Calculated properties

At the RPBE level, a neutral Al antisite on the P site (Al(P)) (next to 1 Al and 3 In) in Al2InP3 in P3m1 (24-atom supercell) (remark: doubtful) shows a cell spin magnetic moment of 0.112 Bohr magnetons and a maximum spin magnetic moment on a single atom of 0.039 Bohr magnetons.
According to r2SCAN+D3(BJ)-ATM, a neutral vacant As site (Va(As)) (site 2 of 5) in As5In6P in P3m1 (36-atom supercell) (remark: doubtful) has a cell spin magnetic moment of 0.993 Bohr magnetons.
At the r2SCAN level, a Cu dopant on a Zn site (Cu(Zn)) in CdSSeZn in P3m1 (substitution level 1/9) (remark: doubtful) shows a cell spin magnetic moment of 0.473 Bohr magnetons and a maximum spin magnetic moment on a single atom of 0.147 Bohr magnetons.
According to PBEsol, a neutral vacant Al site (Va(Al)) (site 3 of 3) in Al3Ga2InN6 in Cm (36-atom supercell) has a cell spin magnetic moment of 3 Bohr magnetons and a maximum spin magnetic moment on a single atom of 0.497 Bohr magnetons.
At the PBE level, a neutral vacant Sn site (Va(Sn)) (site 2 of 2) in HgP6Sn3Zn2 in P-4m2 (24-atom supercell) (remark: doubtful) shows a cell spin magnetic moment of 0.001 Bohr magnetons.
At the PBEsol level, a N dopant on an O site (N(O)) (next to 2 Fe) in ClFeO3Sr2 in P4/nmm (dopant: N, 8.33%) shows a cell spin magnetic moment of 16.73 Bohr magnetons and a maximum spin magnetic moment on a single atom of 3.417 Bohr magnetons.
At the LDA level, Sb substituting for Zn in Cs2MgZnF6 in Fm-3m (1 in 4) shows a cell spin magnetic moment of 1 Bohr magnetons and a maximum spin magnetic moment on a single atom of 0.581 Bohr magnetons.
According to HSE06, an As dopant on a C site (As(C)) (site 2 of 5) in ordered Sn0.2Si0.8C in R3m (substitution level 1/15) (remark: doubtful) has a cell spin magnetic moment of 0.500 Bohr magnetons and a maximum spin magnetic moment on a single atom of 0.020 Bohr magnetons.
According to revPBE+D3(BJ), a Te dopant on an I site (Te(I)) in a sheet of BrIMg (substitution level 1/12) has a cell spin magnetic moment of 1 Bohr magnetons and a maximum spin magnetic moment on a single atom of 0.543 Bohr magnetons.
At the r2SCAN level, a Bi dopant on a Ge site (Bi(Ge)) (site 2 of 2) in ordered Ge2.5Si0.5N4 in I-4 (substitution level 1/10) shows a cell spin magnetic moment of 0.926 Bohr magnetons and a maximum spin magnetic moment on a single atom of 0.141 Bohr magnetons.
At the PBE level, a neutral vacant O site (Va(O)) (2-fold site) in BiCrO3 in R32 (30-atom supercell) shows a cell spin magnetic moment of 18 Bohr magnetons and a maximum spin magnetic moment on a single atom of 2.846 Bohr magnetons.
At the LAK level, a neutral vacant Ba site (Va(Ba)) in B1 BaO (32-atom supercell) shows a cell spin magnetic moment of 2 Bohr magnetons and a maximum spin magnetic moment on a single atom of 0.258 Bohr magnetons.
According to PBEsol, a C dopant on a N site (C(N)) (site 6 of 8) in ordered Ge0.5Si2.5N4 in Pm (substitution level 1/24) has a cell spin magnetic moment of 1 Bohr magnetons and a maximum spin magnetic moment on a single atom of 0.347 Bohr magnetons.
At the PBEsol level, a C dopant on a N site (C(N)) in baddeleyite-type NOTa (substitution level 1/8) (remark: doubtful: the moment doesn't fit the electron count, so bands are partly filled on this k-mesh) shows a cell spin magnetic moment of 0.894 Bohr magnetons and a maximum spin magnetic moment on a single atom of 0.202 Bohr magnetons.
At the PBE+D3(BJ) level, a B dopant on a Si site (B(Si)) in α-quartz O2Si (substitution level 1/9) shows a cell spin magnetic moment of 0.998 Bohr magnetons and a maximum spin magnetic moment on a single atom of 0.197 Bohr magnetons.
At the r2SCAN+rVV10 level, a N dopant on a C site (N(C)) (site 2 of 2) in 4H-CSi in P6_3mc (substitution level 1/16) (remark: doubtful) shows a cell spin magnetic moment of 0.187 Bohr magnetons and a maximum spin magnetic moment on a single atom of 0.013 Bohr magnetons.
At the vdW-DF-C09 level, a Sb dopant on a S site (Sb(S)) in ordered MgS0.25Se0.75 in Pm (substitution level 1/4) shows a cell spin magnetic moment of 1 Bohr magnetons and a maximum spin magnetic moment on a single atom of 0.568 Bohr magnetons.
At the PBE level, a Ba dopant on an Y site (Ba(Y)) (site 1 of 3) in LuO6Y3 in R3 (substitution level 1/9) (remark: doubtful) shows a cell spin magnetic moment of 0.996 Bohr magnetons.
According to PBEsol, a N dopant on an O site (N(O)) (site 1 of 3) in ordered Ge0.25Si0.75O2 in C2/m (substitution level 1/24) has a cell spin magnetic moment of 1 Bohr magnetons.
At the PBEsol level, an In dopant on a Cd site (In(Cd)) (site 2 of 3) in ordered Cd0.5Zn0.5Te in P3m1 (dopant: In, 8.33%) (remark: doubtful) shows a cell spin magnetic moment of 0.333 Bohr magnetons and a maximum spin magnetic moment on a single atom of 0.059 Bohr magnetons.
At the PBE level, a Ru dopant on a Co site (Ru(Co)) in CsCl-type CoSi in Pm-3m (substitution level 1/16) (remark: doubtful) shows a cell spin magnetic moment of 9.305 Bohr magnetons.
According to PBE, a neutral vacant Ba site (Va(Ba)) in fluorite-type BaCl2 (24-atom supercell) has a cell spin magnetic moment of 2 Bohr magnetons and a maximum spin magnetic moment on a single atom of 0.088 Bohr magnetons.
According to PBEsol+D3, a Bi dopant on a Te site (Bi(Te)) in zinc-blende MgTe (substitution level 1/16) has a cell spin magnetic moment of 0.995 Bohr magnetons and a maximum spin magnetic moment on a single atom of 0.191 Bohr magnetons.
At the PBE+U level, a vanadium dopant on a Sn site in ordered Sn0.5Ge0.5O2 in P-42_1m (dopant: V, 25%) shows a cell spin magnetic moment of 1 Bohr magnetons and a maximum spin magnetic moment on a single atom of 1.028 Bohr magnetons.